Computed values

Within r²SCAN, CaAuGa2 (Cmcm) is found to have a G of 45.7 GPa, a modulus of elasticity of 114 GPa, a lateral contraction ratio ν of 0.25, a calculated density of 8.00 g/cm3, a bulk modulus B of 75.4 GPa and a universal elastic anisotropy index of 0.27.

Within r2SCAN+rVV10, monoclinic copper aluminum telluride Cu2AlTe3 (Cc) is found to have a Cu 3d electron count per atom (filled states) of 9.8, a barycentre of the filled part of the Cu 3d band referenced to the Fermi energy of -2.42 eV, an Al 3p electron count per atom (filled states) of 1.8, a Te 5s electron count per atom (filled states) of 1.7, a barycentre of the filled part of the Te 5s band referenced to the Fermi energy of -11.49 eV and a Te 5p electron count per atom (filled states) of 4.5.

orthorhombic intermetallic GdNiAl4 (Cmcm) was studied in r²SCAN, where its formation energy from the elements equals -0.57 eV atom⁻¹.

Pd9Ga2Sn (P4/mmm) was studied in r²SCAN, where its resistivity × MFP, worst axis equals 12.1 ×10⁻¹⁶ Ω m².

Within r²SCAN, Rb2PbHgO4 (C2) is found to have an average Rb Bader charge of 0.85 e, an average Pb Bader charge of 1.84 e, an average Hg Bader charge of 0.93 e and an average O Bader charge of -1.12 e.

monoclinic Sn2SiSe4 (Cm) was studied in r2SCAN+rVV10, where its calculated a_V (lowest direct gap) equals 5.65 eV and its bulk modulus B equals 18.9 GPa.

ThAg2P2 (P-3m1) was studied in r²SCAN, where its Th 6d electron count per atom (filled states) equals 2.6, its Th 5f electron count per atom (filled states) equals 0.6, its occupied Th 5f band centre relative to the VBM equals -1.52 eV, its Ag 4d electron count per atom (filled states) equals 9.8, its occupied Ag 4d band centre relative to the VBM equals -4.55 eV and its P 3p electron count per atom (filled states) equals 4.0.

Y4TeSe2S (P2/m) was studied in r²SCAN, where its L* (CIELAB colour) equals 76, its a* coordinate in CIELAB color space equals -1, its CIE 1976 b* coordinate equals 33 and its C*_ab equals 33.

tetragonal ordered BaZr0.25Ti0.75O3 (I4mm) was studied in r²SCAN, where its average Ba Bader charge equals 1.58 e, its average Zr Bader charge equals 2.61 e, its average Ti Bader charge equals 2.31 e and its average O Bader charge equals -1.32 e.

Within r²SCAN, LaRh2Sn2 (P4/nmm) is found to have an average La Bader charge of 1.61 e, an average Rh Bader charge of -1.01 e and an average Sn Bader charge of 0.20 e.

Within r²SCAN, tetragonal copper magnesium zinc sulfide CuMgZn2S4 (I-42m) is found to have a Bader volume averaged over Cu sites of 13.5 Å3, a Bader volume averaged over Mg sites of 6.3 Å3, a Bader volume averaged over Zn sites of 13.1 Å3 and a Bader volume averaged over S sites of 28.1 Å3.

Within r²SCAN, Na2ZnSnO4 (P2/m) is found to have an electron effective mass at 4° from the normal to the ab plane of 0.39 m_0 and an effective electron mass m*_e (⊥ to that direction) of 0.31 m_0.

Within r2SCAN+U, triclinic ZnMnP2O7 (P-1) is found to have a single-crystal elastic constant C45 of -5.0 GPa, a single-crystal elastic constant C46 of -11.2 GPa and a single-crystal elastic constant C56 of -1.1 GPa.

monoclinic cesium scandium protactinium sulfide Cs2Sc2PaS6 (C2/m) was studied in r2SCAN+rVV10, where its S 3p electron count per atom (filled states) equals 4.8 and its occupied S 3p band centre relative to the VBM equals -3.69 eV.

Within r2SCAN+U shifted to the HSE06 gap, monoclinic Co7(TeO3)4Br6 (C2/c) is found to have a lowest photon energy with direct absorption coefficient α_dir ≥ 1 μm⁻¹ of 4.23 eV, a calculated absorption onset relative to the band gap of 0.41 eV, a lowest photon energy with direct absorption coefficient α_dir ≥ 10 μm⁻¹ of 4.54 eV, an α at 589 nm (direct transitions only) of 0.00 per μm and a maximum theoretical PV efficiency for a 0.5-micrometer-thick absorber (direct absorption only) of 0.0 %.

tetragonal calcium lanthanum selenide CaLa4Se5 (I4/m) was studied in r2SCAN+rVV10, where its formation energy from the elements equals -2.26 eV atom⁻¹.

Within r²SCAN, LaMgAu2Ga2 (P-3m1) is found to have a L* (CIELAB colour) of 74, an a* coordinate in CIELAB color space of 1, a CIE 1976 b* coordinate of 0.00 and a C*_ab of 2.

triclinic barium nickel uranium sulfide BaNiUS4 (P-1) was studied in r²SCAN, where its occupied U 5f band centre relative to the VBM equals -0.95 eV, its S 3p electron count per atom (filled states) equals 4.7 and its occupied S 3p band centre relative to the VBM equals -3.06 eV.

HfIr2Zn (P4/mmm) was studied in r²SCAN, where its N(E_F) with SOC equals 0.19 per eV per atom and its E_coh with spin-orbit coupling equals 5.84 eV atom⁻¹.

Within r²SCAN, Sr3Ag2Al9 (Immm) is found to have a N(E_F) of 0.22 per eV per atom.

Nb5Mo3 (P4/mmm) was studied in r²SCAN, where its K_0 equals 208 GPa.

Within r2SCAN shifted to the HSE06 gap, tetragonal barium manganese phosphide BaMn2P2 (I4/mmm) is found to have an ordinary-ray index of refraction at a wavelength of 589 nm of 3.64 and a refractive index for 589 nm light polarised parallel to the c-axis of 3.79.

Within r²SCAN, orthorhombic ordered LaGe0.5Si0.5 (Pmc21) is found to have a magnetic moment per atom of 0.00 Bohr magnetons per atom.

La8Bi3AsTe4 (R-3m) was studied in r2SCAN+rVV10, where its unscreened Drude plasma frequency ħω_p equals 3.24 eV, its ħω of the lowest plasmon equals 1.21 eV, its transparency window width above the plasmon energy equals 0.15 eV, its α_s (opaque sample) equals 63 %, its visible transmittance T_vis at a film thickness of 10 nm equals 50 % and its hyperbolic bandwidth equals 0.00 eV.